Calculated properties

## bare Ir(111), surface Ir atom (bonded to H and 9 Ir; level with the adsorbate-free surface's top heavy atom) beside the adsorbed product of the step Me* → CH2* + H* (earlier: Me is adsorbed alone), coverage 0.98 per nm²
RPBE ΔSCF on r2SCAN+rVV10 geometries results
remark: the product may have lower forms
Ir 4f7/2 core-electron binding energy (CEBE) from EF on a scale anchored to one measured line: 60.37 eV
binding energy offset of the iridium 4f7/2 photoemission peak from the substrate's own peak: -0.44 eV